Computed values

At the r²SCAN+rVV10 level, tetragonal RuOCl<sub>4</sub> (space group I4, No. 79) shows a heat of formation of -0.64 eV/atom.
At the r²SCAN+rVV10 level, tetragonal ZnIn<sub>22</sub>SnO<sub>32</sub> (space group P-42m, No. 111) (wavelength: 555, thickness: 200) shows a lowest plasma energy ħω_p over all polarisations of 2.37 eV, an E<sub>p</sub>,mid/E<sub>p</sub>,max of the three principal plasma energies of 0.98, a reflectance R at λ = 555 nm of 6 %, a LSPR quality factor −ε′/ε″ (λ = 555 nm) of 0.00, a L* of 33 and an a* (CIE 1976 L*a*b*) of 16.
At the r²SCAN+rVV10 level, the (110) face of tetragonal CdZnIn<sub>4</sub>Sn<sub>2</sub>As<sub>8</sub> (space group P-4, No. 81) shows a surface energy per unit area of 0.75 J/m2.
At the r²SCANh, of the electrons alone, at long wavelengths level, orthorhombic BaPbTi<sub>2</sub>O<sub>6</sub> (space group Amm2, No. 38) shows a linear birefringence of 0.126 and a refractive index n of 2.346.
At the DFT-r2SCAN level, monoclinic In<sub>4</sub>S<sub>3</sub> (space group C2/m, No. 12) shows a K<sub>0</sub> of 10 GPa.
According to r²SCAN+rVV10, for the best-conducting or the mean polarisation, orthorhombic Ag<sub>2</sub>TeS (space group Cmc2<sub>1</sub>, No. 36) (remark: above a zero of ε1 at 0.55 eV that is too damped to count) has a first plasmon energy E<sub>p</sub> (best-conducting or mean polarisation) of 12.94 eV.
At the DFT-HSE06 level, tetragonal GaN (space group P4/nmm, No. 129) shows a computed band-gap energy of 2.08 eV. Experimentally, GaN (wurtzite, P63mc) has a band gap of 3.44 eV (300 K).
According to DFT-r2SCAN, Li4Ti3S8 (space group R-3m) has a G-modulus of 34 GPa and a tensile modulus of 84 GPa.
At the DFT-r2SCAN level, the (130) face of tetragonal Y<sub>4</sub>InAlSi<sub>4</sub> (space group P4/m, No. 83) shows a surface energy per unit area of 1.11 J/m2.
At the r²SCAN+rVV10 level, monoclinic Ba<sub>3</sub>Si<sub>4</sub>P<sub>6</sub> (space group P2<sub>1</sub>/m, No. 11) shows a mass density of 3.77 g/cm³, an energy relative to competing phases of -1 meV atom⁻¹ and an E<sub>coh</sub> per atom of 4.46 eV/atom.
At the DFT-r2SCAN level, hexagonal Hf<sub>2</sub>B<sub>2</sub>N (space group P-6m2, No. 187) shows an atomic volume of 10.8 Å³/atom.
According to DFT-HSE06, trigonal CdInPS (space group P3m1, No. 156) has a net magnetic moment μ of 0.00 μB per atom.
At the DFT-r2SCAN level, the (101) surface of MoReSi2 (space group P21) shows a surface energy per unit area of 2.35 J/m2.
According to DFT-r2SCAN, tetragonal CaNi<sub>2</sub>Si<sub>2</sub> (space group I4/mmm, No. 139) has an electrical resistivity of a square nanowire 8 nm wide at 300 K (r2SCAN) of 22.1 μΩ·cm.
At the DFT-HSE06 level, TlLaMo2O8 (space group I-4) shows a computed lowest direct bandgap of 3.23 eV and a computed band gap with SOC of 3.04 eV.
According to DFT-r2SCAN, the (010) face of orthorhombic ZnTiN<sub>2</sub> (space group Pna2<sub>1</sub>, No. 33) has a surface energy per unit area of 1.79 J/m2.